HISS run on Cd4Zn3S5Te2 (space group R3m, No. 160), +1% equibiaxial strain in (0001) finished: theoretical band gap = 0.9 eV
evGW0@PBEsol run on Hf2SiGeO8 (space group C222) finished: theoretical band gap = 5.8 eV
HSE06 run on Hf4InGeN2 (space group P-6m2, No. 187) finished: theoretical band gap = 0.0 eV
HSE06 run on Zr2Si2TeSe (space group P4mm, No. 99), +1% equibiaxial strain in (110) finished: theoretical band gap = 0.0 eV
WC run on MgCd2S3 (space group P3m1), +3.6% biaxial strain in the (0001) plane finished: theoretical band gap = 1.3 eV
HSE06+D3(BJ) run on Zr3S3Se2Te (space group Cm), +1.5% biaxial strain in the (001) plane finished: theoretical band gap = 0.7 eV
PBEsol+DMFT run on Ruddlesden-Popper Sr3Fe2O6 (space group I4/mmm, No. 139), shear strain of +1.5% between the [001] and [110] directions (remark: not the ground state) finished: theoretical band gap = 1.9 eV
DD-PBE0 run on Ba2PdH4 (space group I4/mmm, No. 139) finished: theoretical band gap = 2.5 eV